crystal; space group; functional; remark; alloy formation enthalpy from the Pnma parent compounds KCN and NaCN [meV atom⁻¹]
ordered K₀.₅Na₀.₅CN; Pmc2₁, orthorhombic; r2SCAN; doubtful: the cell and its end members may not have kept one structure; 5.768